Task: estimate the HSE06 result for monoclinic (P21/c) HfO2 with In on 12.5% of the cation sites and Ta on 12.5% of the cation sites (stress-free, one quasi-random Hf24In4Ta4O64 cell) (remark: not checked against measurements).
Answer: mean optical dielectric constant 4.34

Task: estimate the PBEsol result for the polar Pca2₁ phase of HfO2 with 6.25 cat.% Ti (relaxed lattice parameters and positions (zero stress), one Hf30Ti2O64 SQS, no configurational averaging) (remark: not checked against measurements).
Answer: mean optical dielectric constant 5.29

Q: What does PBEsol give for tetragonal (P42/nmc) ZrO2 with Lu on 6.25% of the cation sites and compensating vacancies on 1.56% of the O sites (clamped to the polar phase's (001) plane at -2% biaxial strain, in its own lowest orientation, one quasi-random Zr30Lu2O63 cell) (remark: not checked against measurements)?
A: The mean optical dielectric constant is 5.52.

Q: What does r²SCAN give for Hf0.5Zr0.5O2 in the tetragonal P42/nmc structure with Lu replacing 6.25% of the cations, charge-balanced by vacancies on 1.56% of the O sites (in-plane lattice fixed to the polar phase's (111) plane at +2% biaxial strain, most stable orientation of this phase, one Hf15Zr15Lu2O63 special quasirandom structure) (remark: not checked against measurements; the tetragonal cell is distorted, and is tetragonal only on average)?
A: The mean optical dielectric constant is 4.80.

Task: estimate the r²SCAN+rVV10 result for monoclinic (P21/c) Hf0.5Zr0.5O2 with Te on 6.25% of the cation sites (stress-free, one quasi-random Hf15Zr15Te2O64 cell) (remark: not checked against measurements).
Answer: mean optical dielectric constant 4.85

Task: estimate the PBEsol result for Hf0.5Zr0.5O2 in the tetragonal P42/nmc structure with Ga replacing 12.5% of the cations, charge-balanced by vacancies on 3.12% of the O sites (in-plane lattice fixed to the polar phase's (001) plane at -2% biaxial strain, most stable orientation of this phase, one Hf14Zr14Ga4O62 special quasirandom structure) (remark: not checked against measurements; the tetragonal cell is distorted, and is tetragonal only on average).
Answer: mean optical dielectric constant 5.22

Task: estimate the HSE06 result for the tetragonal polymorph of ZrO2 (P42/nmc) with 3.12% of its cation sites taken by Sc and 3.12% by Nb (relaxed lattice parameters and positions (zero stress), one Zr30ScNbO64 SQS, no configurational averaging) (remark: not checked against measurements).
Answer: mean optical dielectric constant 4.75

Q: What does r²SCAN+rVV10 give for tetragonal (P42/nmc) Hf0.5Zr0.5O2 with Ce on 6.25% of the cation sites (clamped to the polar phase's (111) plane at +3% biaxial strain, in its own lowest orientation, one quasi-random Hf15Zr15Ce2O64 cell) (remark: not checked against measurements; the tetragonal cell is distorted, and is tetragonal only on average)?
A: The mean optical dielectric constant is 5.01.

Task: estimate the r²SCAN+rVV10 result for the tetragonal polymorph of Hf0.5Zr0.5O2 (P42/nmc) (in-plane lattice fixed to the polar phase's (101) plane at -2% biaxial strain, most stable orientation of this phase, one Hf16Zr16O64 special quasirandom structure) (remark: not checked against measurements).
Answer: mean optical dielectric constant 4.93

Task: estimate the PBEsol result for Hf0.5Zr0.5O2 doped with 12.5% V (cation-site basis) in the polar orthorhombic Pca2_1 phase, with 3.12% cation vacancies (cation-site basis) as charge compensation (relaxed lattice parameters and positions (zero stress), one Zr14Hf13V4O64 SQS, no configurational averaging) (remark: not checked against measurements).
Answer: mean optical dielectric constant 5.64

Task: estimate the r²SCAN result for polar orthorhombic (Pca21) Hf0.5Zr0.5O2 with S on 6.25% of the anion sites (stress-free, one quasi-random Hf16Zr16O60S4 cell) (remark: not checked against measurements).
Answer: mean optical dielectric constant 5.29

Task: estimate the r²SCAN result for m-phase HfO2 (P21/c) containing lutetium at 12.5% and tantalum at 12.5% of all cations (relaxed lattice parameters and positions (zero stress), one Hf24Lu4Ta4O64 SQS, no configurational averaging) (remark: not checked against measurements).
Answer: mean optical dielectric constant 4.62

Task: estimate the LDA result for m-phase ZrO2 (P21/c) containing lanthanum at 12.5% and tantalum at 12.5% of all cations (relaxed lattice parameters and positions (zero stress), one Zr24La4Ta4O64 SQS, no configurational averaging) (remark: not checked against measurements).
Answer: mean optical dielectric constant 5.41

Task: estimate the LDA result for the tetragonal polymorph of HfO2 (P42/nmc) with 12.5% of its cation sites taken by Ga and 12.5% by Nb (relaxed lattice parameters and positions (zero stress), one Hf24Ga4Nb4O64 SQS, no configurational averaging) (remark: not checked against measurements; the tetragonal cell is distorted, and is tetragonal only on average; the cell is held, and may deform if free).
Answer: mean optical dielectric constant 5.33

Q: What does r²SCAN give for Hf0.5Zr0.5O2 in the tetragonal P42/nmc structure with Ca replacing 3.12% of the cations, charge-balanced by vacancies on 1.56% of the O sites (in-plane lattice fixed to the polar phase's (001) plane at -2% biaxial strain, most stable orientation of this phase, one Zr16Hf15CaO63 special quasirandom structure) (remark: not checked against measurements)?
A: The mean optical dielectric constant is 4.85.

Q: What does PBEsol give for monoclinic (P21/c) ZrO2 with Fe on 6.25% of the cation sites and compensating vacancies on 1.56% of the O sites (stress-free, one quasi-random Zr30Fe2O63 cell) (remark: not checked against measurements)?
A: The mean optical dielectric constant is 5.44.

Q: What does HSE06 give for Al-doped m-Hf0.5Zr0.5O2 (P21/c), 12.5 cat% Al, with 3.12% compensating O vacancies (relaxed lattice parameters and positions (zero stress), one Hf14Zr14Al4O62 SQS, no configurational averaging) (remark: not checked against measurements)?
A: The mean optical dielectric constant is 4.22.

Q: What does r²SCAN+rVV10 give for Hf0.5Zr0.5O2:(Y,Nb) in the polar Pca2₁ phase, on 12.5% and 12.5% of cation sites respectively (relaxed lattice parameters and positions (zero stress), one Hf12Zr12Y4Nb4O64 SQS, no configurational averaging) (remark: not checked against measurements)?
A: The mean optical dielectric constant is 5.00.

Task: estimate the LDA result for Ce-substituted HfO2 (monoclinic, P21/c) with a Ce cation fraction of 3.12% (relaxed lattice parameters and positions (zero stress), one Hf31CeO64 SQS, no configurational averaging) (remark: not checked against measurements).
Answer: mean optical dielectric constant 5.06

Task: estimate the r²SCAN+rVV10 result for Ce-doped t-ZrO2 (P42/nmc, 12.5% Ce on cation sites) (in-plane lattice fixed to the polar phase's (001) plane at +2% biaxial strain, most stable orientation of this phase, one Zr28Ce4O64 special quasirandom structure) (remark: not checked against measurements; the tetragonal cell is distorted, and is tetragonal only on average).
Answer: mean optical dielectric constant 5.08

Q: What does r²SCAN+rVV10 give for m-phase HfO2 (P21/c) containing aluminum at 12.5% and tantalum at 12.5% of all cations (relaxed lattice parameters and positions (zero stress), one Hf24Al4Ta4O64 SQS, no configurational averaging) (remark: not checked against measurements)?
A: The mean optical dielectric constant is 4.58.

Q: What does LDA give for polar orthorhombic (Pca21) ZrO2 with Sc on 3.12% of the cation sites and F on 1.56% of the anion sites (relaxed lattice parameters and positions (zero stress), one Zr31ScO63F SQS, no configurational averaging) (remark: not checked against measurements)?
A: The mean optical dielectric constant is 5.45.

Q: What does LDA give for P21/c HfO2 co-doped with 3.12% Sc on the cation sublattice and 1.56% H on the anion sublattice (relaxed lattice parameters and positions (zero stress), one Hf31ScO63H SQS, no configurational averaging) (remark: not checked against measurements)?
A: The mean optical dielectric constant is 4.98.

Task: estimate the LDA result for tetragonal (P42/nmc) ZrO2 doped with Ca on 3.12% of the cation sites, with compensating vacancies on 1.56% and uncompensated vacancies on 1.56% of the O sites (relaxed lattice parameters and positions (zero stress), one Zr31CaO62 SQS, no configurational averaging) (remark: not checked against measurements).
Answer: mean optical dielectric constant 5.86